Computed values

MgNiIn5 (space group P4/mmm) was studied in DFT-PBEsol, where its density of states within about 0.4 eV of the Fermi energy equals 0.433 states/eV per atom.

An arsenic-on-phosphorus substitution (AsP) in orthorhombic Nb5 P1 Si2 (space group Fmmm) (site fraction 1/4) was studied in DFT (r2SCAN), where its density of states within about 0.4 eV of the Fermi energy equals 0.489 states/eV per atom.